Computed values

formula, symmetry, system, theory, result
Ta2NbC3, Immm, -, PBE, volume 11 Å³/atom
Ga6AsSb5, Cm, "substitutional aluminum impurity at the gallium site (Al_Ga) (site 6 of 6), substituted fraction x = 1/18", PBE, calculated highest occupied to lowest unoccupied eigenvalue gap 0.000 eV